Calculated properties

At the HSE06 on r²SCAN geometries level, cleavage along the (110) plane of TeZn (F-43m, #216) (interlayer spacing 2.16 Å at the cut, mixed Zn/Te termination on both faces) (remark: not checked against measurements) shows a relaxed work of separation W_sep in the 1×1 surface cell (both surfaces combined) of 0.557 J/m2.
According to r²SCAN+rVV10 on r²SCAN geometries, decohesion at a (0001) layer of cobalt atoms substituting for ruthenium in Ru (P63/mmc, #194) (1 Co per primitive in-plane unit cell (planar density 15.79 × 10¹⁴ cm⁻²), electrically neutral cell, fracture plane between layers originally 2.13 Å apart) (remark: not checked against measurements) has a relaxed work of separation W_sep (both surfaces combined) of 5.49 J/m2.
At the PBEsol on rescaled r²SCAN geometries level, cleavage on the (110) plane of TaAl3 (I4/mmm) (D022 structure, cut between atomic planes 1.36 Å apart, with Al outermost on one side and Ta and Al on the other) (remark: not checked against measurements) shows a relaxed work of separation W_sep in the 1×1 surface cell (both surfaces combined) of 4.28 J/m2.
According to RPBE on rescaled r²SCAN geometries, decohesion at a (111) layer of interstitial hydrogen atoms in Cu (Fm-3m, #225) (hydrogen sheet concentration 2.01/nm², equivalent to 1 in every 9 primitive planar cells, neutral supercell, split at an interlayer distance of 2.06 Å) (remark: not checked against measurements) has a relaxed work of separation W_sep (both surfaces combined) of 2.03 J/m2.
At the PBEsol on rescaled r²SCAN geometries level, cleavage along the (001) plane of PdSi (Pnma, #62) (MnP prototype, lattice parameters b < a < c, cut across a 0.89 Å interplanar gap, each side ending in Si) (remark: not checked against measurements) shows a relaxed work of separation W_sep in the 1×1 surface cell (both surfaces combined) of 3.64 J/m2, an unrelaxed work of separation (both surfaces combined) of 3.83 J/m2 and an ideal cleavage strength (rigid separation, estimated at the opening where the r2SCAN stress peaks) of 25.4 GPa.
At the HSE06 on r²SCAN geometries level, cleavage on the (101) plane of BaTiO3 (P4mm) (tetragonal perovskite structure, cut between atomic planes 0.05 Å apart, with O outermost on both sides) (remark: not checked against measurements; in r2SCAN the structure is unstable, or nearly so, even before it's strained; may depend on the slab's thickness) shows a relaxed work of separation W_sep in the 1×1 surface cell (both surfaces combined) of 2.30 J/m2.
According to r²SCAN+rVV10 on r²SCAN geometries, cleavage along the (01-12) plane of Sc (P63/mmc, #194) (cut across the 1.29 Å interlayer gap) (remark: not checked against measurements) has a relaxed work of separation W_sep in the 1×1 surface cell (both surfaces combined) of 2.87 J/m2, an unrelaxed work of separation (both surfaces combined) of 3.03 J/m2 and an ideal cleavage strength (rigid separation, estimated at the opening where the r2SCAN stress peaks) of 12.0 GPa.
According to r2SCAN meta-GGA, cleavage through a sheet of Re on Ir sites in the (111) plane of Ir (Fm-3m) (3.91 Re per nm² or 1 per 4 primitive cells of the plane, neutral cell, cut between atomic planes 2.22 Å apart) (remark: not checked against measurements) has a relaxed work of separation W_sep (both surfaces combined) of 5.29 J/m2.